Computed values

Crystal	Space group	Method	Remark	Energy relative to the Pmmn phase [meV atom⁻¹]
CoSi (cobalt monosilicide)	#194	RPBE	doubtful: it includes the strain energy of another functional's geometry	489.7
ordered Hf0.5Zr0.5O2	#65	LDA (VWN)	doubtful: it includes the strain energy of another functional's geometry	59.73